{"compound": "elpasolite Cl6Cs2NaPu", "method": "r2SCAN+U", "n(Cs 5p) per atom summed over filled states": 6.0, "Cs 5p-band center vs. VBM (occupied states) [eV]": -7.77, "n(Pu 6d) per atom summed over filled states": 1.9, "n(Pu 5f) per atom summed over filled states": 5.3, "Pu 5f-band center vs. VBM (occupied states) [eV]": -0.54, "n(Cl 3p) per atom summed over filled states": 5.6}
{"compound": "LaO6Se2Tl", "space_group": "C2/c", "method": "r2SCAN", "formation energy per atom [eV/atom]": -1.69}
{"compound": "Ba2CaN4W", "space_group": "Pbca", "method": "r2SCAN", "energy separation between the two highest valence bands [eV]": 0.00}
{"compound": "La2Mg3Y", "space_group": "P4/mmm", "method": "r2SCAN", "C_abs/V of a small sphere in water (400–700 nm) [μm²/μm³]": 20, "C_abs/V of a small sphere in water (700–1350 nm) [μm²/μm³]": 4.7}